{"compound": "AuCuSi2Sr(100) surface", "space_group": "I-4m2", "system": "8.5 Å film", "method": "WC", "calculated band gap E_g [eV]": 0.00}
{"compound": "neptunyl difluoride", "space_group": "R-3m", "system": "sheet, 1 layer", "method": "rVV10+SOC", "electron affinity [eV]": 7.43}
{"compound": "quadruple perovskite Al4Mn3O12Y", "system": "Cd(Mn), 1 in 6", "method": "DFT-PBEsol", "remark": "not the ground state", "largest single-site spin moment (m_max) [μ_B]": 3.622}
{"compound": "Cu5Pt7", "space_group": "Pmm2", "method": "DFT-HSE06", "enthalpy of formation [eV atom⁻¹]": -0.17}
{"compound": "Mn3Ga", "system": "(10-10) film, about 9 Å thick, with Al for the outermost Ga", "method": "DFT-PBEsol", "remark": "doubtful", "workfunction [eV]": 4.61}
{"compound": "GeNbSc", "space_group": "P4/nmm", "method": "DFT-r2SCAN", "V/N [Å^3/atom]": 19.0}
{"compound": "SrIn5", "space_group": "P6/mmm", "method": "DFT-PBEsol", "enthalpy of formation [eV atom⁻¹]": -0.26}
{"compound": "Ag3GeS4", "space_group": "Pmn21", "method": "DFT-HSE06", "remark": "doubtful: it includes the strain energy of another functional's geometry", "enthalpy of formation [eV atom⁻¹]": -0.19}
{"compound": "Cl6Cs2LiTl", "space_group": "Fm-3m", "system": "Pb(Li), 1 in 4", "method": "SCAN", "calculated width of the largest electronic gap close to E_F [eV]": 2.090, "calculated energy gap between occupied and unoccupied states [eV]": 0.000}
{"compound": "Ba2SrPt7B2", "space_group": "C2/m", "system": "neutral B vacancy, 36-atom cell", "method": "DFT-r2SCAN", "mean density of states in a window of roughly ±0.4 eV centred on E_F [states/eV per atom]": 0.292}
{"compound": "B8FeMn", "space_group": "P2/m", "method": "DFT-r2SCAN", "Poisson's ratio (Voigt–Reuss–Hill average)": 0.171, "polycrystalline P-wave velocity [km/s]": 11.45, "isotropic aggregate V_S [km/s]": 7.209, "θ_D from elastic constants [K]": 1226}
{"compound": "Pd2Pt5Zn", "space_group": "I4/mmm", "system": "Ir(Pt) (next to 8 Pt and 4 Zn), 1 in 25", "method": "DFT-PBEsol", "substitution energy E_sub [eV]": 0.44}